DFT results

transition-state theory on r²SCAN+rVV10 gives tetrakis(dimethylamido)hafnium adsorbed on a full inhibitor layer of 1,2,4-triazole (bound by triazole + OH* → C2H2N3* + H2O; 4.2 per nm²), less one molecule per cell, on non-crystalline HfO₂ with 6.7 surface OH groups per square nanometer (1.19 nm² of surface per supercell) (remark: not checked against measurements; one patch of a glass that a learned potential made; with estimated vibrations) a log10 of the rate constant for non-dissociative desorption in s⁻¹ at 150 °C of 10.9.